Calculated properties

Within optB88-vdW//rev-vdW-DF2, the dissociation of adsorbed SiH3 into adsorbed SiH2 and H on Ir(111) (remark: the same calculation in rev-vdW-DF2 missed its lab check; no saddle was found on the path) is found to have a proposed-path barrier height above the adsorbed initial state of 0.00 eV.
Within optB88-vdW//rev-vdW-DF2, the reaction SiI3* → SiI2* + I* on Si-terminated ZrSi2(021) (axes c < a < b) (remark: the same calculation in rev-vdW-DF2 missed its lab check; no saddle, as the path falls straight to the products; the top lies below the separated reactants or products) is found to have a proposed-path barrier height above the adsorbed initial state of -0.02 eV.
Nb(CH3O)4* → Nb(CH3O)3* + CH3O* on Si-terminated NbSi2(10-12) was studied in rev-vdW-DF2 (remark: this method missed its lab check; no saddle was found on the path), where its proposed-path barrier height above the adsorbed initial state equals 0.02 eV.
RuH(PF3)4(a) → RuH(PF3)3(a) + PF3(a) on the (110) face of CsCl-prototype RuSi terminated by both Ru and Si was studied in rev-vdW-DF2 (remark: this method missed its lab check; no saddle was found on the path), where its proposed-path barrier height above the adsorbed initial state equals 0.21 eV.
the surface reaction Ta(NH2)I3(a) → Ta(NH)I3(a) + H(a) on the N termination of ε-TaN(10-11) was studied in optB88-vdW//rev-vdW-DF2 (remark: the same calculation in rev-vdW-DF2 missed its lab check; the barrier may be far too high, as the path may not begin at the reactant's lowest pose; no saddle was found on the path; a reactant or product has no intact minimum; further bonds break past the saddle), where its proposed-path barrier height above the adsorbed initial state equals 0.78 eV.
Co(CH3C(O)CHC(CH2)O)(acac)* → Co(acac)* + CH3C(O)CHC(CH2)O* on the Co(0001) surface (acac: acetylacetonate) was studied in r2SCAN+rVV10//rev-vdW-DF2 (remark: the same calculation in rev-vdW-DF2 missed its lab check; its magnetic state may differ from rev-vdW-DF2's; no saddle, and the path may rise further), where its proposed-path barrier height above the adsorbed initial state equals 0.29 eV.
Within rev-vdW-DF2, the reaction Co(CO)* → Co* + CO* on Co/Si-terminated CoSi(100) (remark: this method missed its lab check; no saddle, as the path falls straight to the products) is found to have a proposed-path barrier height above the adsorbed initial state of 0.41 eV.
Within RPBE//rev-vdW-DF2, the reaction RuCl* → Ru* + Cl* on Ru(0001) precovered with 11.8 O per nm² (1.02 nm² cell) (remark: the layer rearranges into a higher form than its reference, and a lower one may exist; no saddle, and the path may rise further) is found to have a proposed-path barrier height above the adsorbed initial state of 1.01 eV and a maximum energy along the proposed path relative to the separately adsorbed products of 0.15 eV.
Within optB88-vdW//rev-vdW-DF2, the reaction Mo(CO)6* → Mo(CO)5* + CO* on Si-terminated tetragonal MoSi2(112) precovered with 15.7 Si per nm² (in-plane cell area 1.65 nm²) (remark: the same calculation in rev-vdW-DF2 missed its lab check on clean surfaces' barriers; the surface itself rearranges; the layer rearranges into a lower form than its reference; the barrier may be far too high, as the path may not begin at the reactant's lowest pose; the search may have missed a lower arrangement of the layer; the layer is metastable; the barrier may be far too high, as the top wasn't joined to the reactant; no saddle, as the path falls straight to the products) is found to have a proposed-path barrier height above the adsorbed initial state of 0.60 eV and a maximum energy along the proposed path relative to the separately adsorbed products of 1.01 eV.
Within RPBE//rev-vdW-DF2, the surface reaction Al(CH3CH(CH2)CH3)3I(ads) → Al(CH3CH(CH2)CH3)3(ads) + I(ads) on Al3Ti(110) with Al termination (remark: no saddle was found on the path; the top lies below the separated reactants or products) is found to have a proposed-path barrier height above the adsorbed initial state of 0.15 eV.
Within r2SCAN+rVV10//rev-vdW-DF2, the dissociation of adsorbed SiI2 into adsorbed SiI and I on Cu(111) (remark: the same calculation in rev-vdW-DF2 missed its lab check; no saddle was found on the path) is found to have a proposed-path barrier height above the adsorbed initial state of 0.00 eV and a highest energy on the proposed pathway, relative to the vapour-phase reactant of -2.82 eV.
Al(CH3)2* → Al(CH3)* + CH3* on Al-terminated Al3Ta(110) was studied in rev-vdW-DF2 (remark: this method missed its lab check; no saddle was found on the path; the top lies below the separated reactants or products), where its proposed-path barrier height above the adsorbed initial state equals 0.11 eV.